DFT results

BLYP predicts that Heusler LiNi2Ge [Fm-3m] has a mean density of states in a window of roughly ±0.4 eV centred on EF of 0.575 states/eV per atom.
GFN1-xTB (tight binding) predicts that a neutral S vacancy in Ti2S3 [P-31c] (40-atom cell) has a mean density of states in a window of roughly ±0.4 eV centred on EF of 2.493 states/eV per atom.
BEEF-vdW predicts that substitutional gold on the rhodium site (AuRh) (site 1 of 2) in Ti6Rh7Al16 [Fm-3m, #225] (1 in 7) has a mean density of states in a window of roughly ±0.4 eV centred on EF of 0.454 states/eV per atom.
GGA-PBEsol predicts that substitutional gallium on the tin site (GaSn) in La9ScSn2 [P4/mmm, #123] (1 in 4) has a mean density of states in a window of roughly ±0.4 eV centred on EF of 1.272 states/eV per atom.
r2SCAN+SOC predicts that substitutional zirconium on the tungsten site (ZrW) in TiWP2 [P-3m1, #164] (1 in 9) has a mean density of states in a window of roughly ±0.4 eV centred on EF of 0.480 states/eV per atom.
HSE06 predicts that antiperovskite Sc3InN has a mean density of states in a window of roughly ±0.4 eV centred on EF of 0.392 states/eV per atom.
vdW-DF3-opt2 gives a neutral hydrogen interstitial (H_{i}) in ordered Mg0.5Zn0.5Ga3 [P4/mmm, #123] (32-atom cell) a mean density of states in a window of roughly ±0.4 eV centred on EF of 0.355 states/eV per atom.
HSEsol predicts that substitutional arsenic on the silicon site (AsSi) (next to 4 Mo, 6 Si and 2 W) in W2TiMoSi4 [Pmm2, #25] (1 in 16) has a mean density of states in a window of roughly ±0.4 eV centred on EF of 0.345 states/eV per atom.
GGA-PBEsol predicts that a neutral Pd vacancy (site 1 of 2) in MgPd3Au12 [P4/mmm] (32-atom cell) has a mean density of states in a window of roughly ±0.4 eV centred on EF of 0.323 states/eV per atom.
GGA-PBEsol predicts that a neutral oxygen interstitial (O_{i}) in ordered Sn0.125Ge0.125Si0.75 [P3m1, #156] (32-atom cell) has a mean density of states in a window of roughly ±0.4 eV centred on EF of 0.088 states/eV per atom.
GAM gives K2OsRuO6 [R-3m] a mean density of states in a window of roughly ±0.4 eV centred on EF of 0.710 states/eV per atom and a maximum atom-resolved spin moment of 0.002 μB.
r2SCAN+SOC predicts that a neutral tin antisite on the strontium site (SnSr) in SrCu2SnSb2 [P-3m1, #164] (24-atom cell) (remark: doubtful) has a mean density of states in a window of roughly ±0.4 eV centred on EF of 0.229 states/eV per atom.